DFT results

With HSE06 hybrid DFT, we obtain for Al on Hf's site next to W on Hf's site in HfZrO4 (Pc) (an ordered alloy, in its lowest form at each charge) (remark: the supercell may bias an open shell's anisotropy; it may have changed its form; not checked against measurements) a (0/-1) charge transition level above the VBM at +2% biaxial strain in the (001) plane of 3.974 eV.
Calculations on Ti on Si's site next to a vacancy of Si in 4H-SiC (P63mc) (in its lowest form at each charge) with HSE06 hybrid DFT (remark: it may have changed its form; not checked against measurements) yield a (-2/-3) charge transition level above the VBM at +2% biaxial strain in the (001) plane of 2.494 eV.